Computed values

An O atom (bonded to 3 In; 2.88 Å from the defect) at interstitial H (charge -1; as a hydroxyl; nearest metals In at 2.7 Å, In at 2.7 Å, In at 2.9 Å, In at 3.3 Å and In at 3.3 Å) in amorphous In-Zn-O with In:Zn = 5:1 was studied in r2SCAN (remark: such values missed their lab check; a learned potential made the glass; metals trap two of the electrons, and in HSE06 such forms are almost never as stable as charge +1; includes a lasting rearrangement of the glass), where its ¹⁷O quadrupole coupling constant (C_Q) equals 3.43 MHz and its EFG asymmetry parameter η equals 0.02. Within optB88-vdW//rev-vdW-DF2, Al(CH3)3 on Al/Rh-terminated RhAl(110) with 3.0 preadsorbed CH2CHCH2 per nm² (1.01 nm² cell) (remark: the same calculation in rev-vdW-DF2 missed its lab check on clean surfaces) is found to have a chemisorption or physisorption energy (negative if bound) of -1.16 eV and an adsorption energy penalty vs. the clean surface (positive = weaker binding) of 0.27 eV. An In atom (bonded to 5 O and 1 H; to 5 O without the defect; 2.07 Å from the defect) at interstitial H (charge -1; as H on metal; nearest metals In at 2.0 Å, In at 2.1 Å, In at 2.1 Å, In at 2.4 Å and In at 4.0 Å) in amorphous In-Ga-O with In:Ga = 3:1 was studied in LAK on r2SCAN geometries (remark: such values missed their lab check, which had only other elements; a learned potential made the glass; usually not the lowest form at this charge), where its C_Q(¹¹⁵In) equals -248 MHz. Within PBEsol on rescaled r2SCAN geometries, Cl trapped at a vacancy of N in TiAlN2 (I41/amd) (Cl next to 3 Al and 3 Ti and 2 N, including the vacancy's formation, Cl taken from HCl with release of H2, removed N referred to the pure element) (remark: not checked against measurements) is found to have an energy of solution ΔE_sol (ZPE not included) of 5.75 eV and a ZPE-corrected solution energy (ZPE from r2SCAN) of 5.77 eV. Within r2SCAN+rVV10 on rev-vdW-DF2 geometries, an ordered monolayer of the carboxylic acid C13H26O2 (R-COOH → RCOO* + ½ H2, R = dodecyl) on bare β-Mo2N(001) (5.54 molecules per nm², 1 per cell) (remark: not checked against measurements; r2SCAN+rVV10's magnetism here may be an artefact; the uncoated surface has a lower, rebuilt form) is found to have a SAM formation energy per molecule vs the unfunctionalized surface and gas-phase precursor (negative if exothermic) of -3.56 eV. Within transition-state theory on rev-vdW-DF2//r2SCAN+rVV10, the reaction O-SiHCl2* + H2O2 → O-SiCl2(OH)* + H2O (oxidant's insertion; following O-H* + SiHCl3 → O-SiHCl2* + HCl; the grafted Si is bonded to one O of the surface) on α-cristobalite SiO2(101) with a single-silanol surface concentration of 4.9 × 10¹⁴ cm⁻² (1.63 nm² cell) (remark: not checked against measurements; a lower path may exist) is found to have a decadic logarithm of the unimolecular rate constant (s⁻¹) for reaction of the adsorbed complex at 300 °C of 6.8 and a decadic logarithm of the unimolecular rate constant (s⁻¹) for reaction of the adsorbed complex at 400 °C of 7.5. Within RPBE, interstitial O at the coincidence interface of RhAl(110) with O-terminated α-quartz SiO2(0001) (one solute atom per 1.25 nm², matched at 10:6 surface cells, rotated by 0°, SiO2 strained by 0.9% and -1.1%) (remark: the same calculation in r2SCAN missed its lab check; an idealized interface, with no sites tried inside the SiO2; the partner has distorted; the conductor would break within itself first; the fracture surfaces are metastable; the bare oxygen-rich face may have a lower form) is found to have an effect of solute on work of separation, per solute atom, Rice-Wang (positive = cohesion-enhancing, negative = embrittling), RhAl-side fracture surface carrying the solute of -2.00 eV. Within r2SCAN+rVV10, the reaction In-O + NH3 → In-NH2 + H-O of one molecule with one In-O bond in amorphous InGaZnO4 (at one 2.09 Å bond picked for a low transition state, with the attacked In bonded to 5 O, and the leaving O to 1 Zn and 2 In at angles of 93° and 132° to the bond) (remark: this method missed its lab check on reaction energies; a learned potential made the glass; other bonds change too; the search is unsure in glasses with a metal; includes a lasting rearrangement of the glass) is found to have a ΔG_r (T = 25 °C, p_i = 1 bar for every gas) of 0.86 eV, a ΔG_r (T = 400 °C, p_i = 1 bar for every gas) of 1.51 eV and a ΔG_r (T = 900 °C, p_i = 1 bar for every gas) of 2.32 eV. Within LAK ΔSCF on r2SCAN geometries, the metal atom (of those within 4 Å) whose 1s level changes most at an O vacancy (charge +2) in amorphous In-Zn oxide (In:Zn = 1:3) (remark: not checked against measurements; a learned potential made the glass; some sites include a lasting rearrangement of the glass) is found to have a dispersion (1 s.d.) of zinc 2p core-level shifts among the 31 such sites occupied by zinc of 0.26 eV. Within r2SCAN, an O atom (bonded to 3 Ga at 1.86 to 1.90 Å) in amorphous-phase Ga2O3 (defect-free, quenched sample 5) (remark: such values missed their lab check; a learned potential made the glass) is found to have a ¹⁷O quadrupole coupling constant (C_Q) of 6.82 MHz and an EFG asymmetry parameter η of 0.26. wurtzite ZnS with Mg on 41.7% of the cation sites (stress-free, one quasi-random Zn28Mg20S48 cell) was studied in PBEsol (remark: not checked against measurements), where its kt2 (electromechanical coupling) equals 1.8 %. The recoil ejection of N from the surface of bare cubic TaN(100) (kick 25° from the outward normal at a random open azimuth to the N atom, which has 5 N-Ta bonds to the surface and is outermost, 0.77 nm² cell at 0 K) was studied in r2SCAN, where its mean d_N-Ta to the surface prior to the kick equals 2.25 Å, its net Bader charge of the kicked nitrogen atom prior to recoil equals -1.73 e and its mean Bader charge on the bonded Ta neighbors before the kick equals 1.79 e.